ThRuSb (P-62m)
functional: PBEsol
resistivity at 300 K: 148.1 μΩ cm

YHTe (P-6m2), temperature: 600, doping: 20
functional: r2SCAN
conductivity mass with 10²⁰ electrons per cm³ at 600 K: 0.60 mₑ
complexity factor with 10²⁰ electrons per cm³ at 600 K: 5.3
peak power factor with electrons at 600 K for 10 fs along the best axis: 104.7 μW/(cm K²)
conductivity mass with 10²⁰ holes per cm³ at 600 K: 0.38 mₑ
complexity factor with 10²⁰ holes per cm³ at 600 K: 1.2
peak power factor with holes at 600 K for 10 fs along the best axis: 11.7 μW/(cm K²)

CrB-type ThCo
functional: r2SCAN
density: 11.83 g/cm³
energy above competing phases: -55 meV/atom
cohesive energy: 5.50 eV/atom
states at Fermi level: 0.65 per eV per atom

Sr3Nd2Al2O9 (I4/mmm)
functional: r²SCAN+rVV10
density: 5.98 g/cm³
energy above competing phases: 21 meV/atom